Q: What does WC give for MnAu2Ga in Fm-3m?
A: The DOS within ~0.4 eV of EF is 0.421 states/eV per atom, the near-EF spin polarization is -18.82 % and the max. atomic spin moment ms is 3.867 μB.

Task: estimate the r²SCAN+D3(BJ) result for S substituting for O in La5B2N4O2 in P-1 (1 in 4).
Answer: DOS within ~0.4 eV of EF 0.241 states/eV per atom

Q: What does PBEsol give for trinickel boride (Ni₃B) in I-4, no. 82?
A: The DOS within ~0.4 eV of EF is 0.874 states/eV per atom, the Hill shear modulus is 77.11 GPa, the Young's modulus E in the Hill approximation is 211.0 GPa, the elastic tensor component C11 is 334.4 GPa, the elastic tensor component C12 is 274.9 GPa and the elastic tensor component C13 is 196.5 GPa.

Q: What does LAK give for MoCo3Si4 in R3?
A: The DOS within ~0.4 eV of EF is 0.651 states/eV per atom.

Task: estimate the r2SCAN result for AuZnPd2In2 in Cm.
Answer: DOS within ~0.4 eV of EF 0.253 states/eV per atom

Task: estimate the r2SCAN result for an indium dopant on a zinc site (In_Zn) (6-fold site) in N1 Ti3 Zn3 in Fd-3m, no. 227 (substituted fraction x = 1/12).
Answer: DOS within ~0.4 eV of EF 0.665 states/eV per atom

Task: estimate the vdW-DF2 result for an arsenic dopant on an aluminum site (As_Al) (12-fold site) in φ-Mn₃Al₁₀ (substituted fraction x = 1/20).
Answer: DOS within ~0.4 eV of EF 0.592 states/eV per atom, net spin magnetisation per cell 0.002 μB and max. atomic spin moment ms 0.000 μB

Q: What does vdW-DF3-opt1 give for a neutral zirconium-on-zinc antisite (Zr_Zn) in Cu9 Zn2 Zr1 in C2/m, no. 12 (supercell of 36 atoms)?
A: The DOS within ~0.4 eV of EF is 0.476 states/eV per atom.